Calculated properties

B3 aluminum phosphide by DFT (PBE) => me* 0.33 m_e
SnSi₂O₆ [C222, No. 21], at 5 gigapascals by rigid-ion Morse (force field) => mean atomic volume 16 Å3/atom
Mg₂CuZnO₄ [Amm2, No. 38] by DFT (LDA) (remark: doubtful: it includes the strain energy of another functional's geometry) => heat of formation -1.9 eV per atom
Mg₅ZnO₆ [C2/m, No. 12], biaxially strained by -1.2% in the (001) plane by DFT (PBEsol) => calculated band-gap energy 3.7 eV
L12-ordered NiPd₃ by DFT (PBEsol) => minimum optical phonon frequency ω_min at the Γ point (imaginary modes negative) 155.7 cm-1
SnSi₅ [P3m1, No. 156] by GFN1-xTB (tight binding) => minimum optical phonon frequency ω_min at the Γ point (imaginary modes negative) 51.42 cm-1
Ga₄P₃N [P4̄3m, No. 215] by DFT (LDA) => heat of formation -0.4 eV per atom
Mg4ReN4 [P-43m], +1.5% biaxial strain in the (001) plane by DFT (PBEsol) => mean atomic volume 13 Å3/atom
ordered W₀.₂₅Mo₀.₇₅Te₂ [Pmm2, No. 25], +1.5% shear, axes [010] and [001] by HSE06@PBE => calculated band-gap energy 1.1 eV
sodium chloride (NaCl) by PBE0@PBE => calculated direct band gap 7.271 eV; vs experiment: band gap = 8.97 eV
MAX-phase Ti₂CGe, +3% [0001] uniaxial strain by DFT (r2SCAN) => ΔE vs. the undeformed cell 9.206 meV per atom, stress along the uniaxial loading direction (positive for tension) 7.384 GPa
In2GaNAs2 [Imm2] by DFT (PBE) => mean atomic volume 22 Å3/atom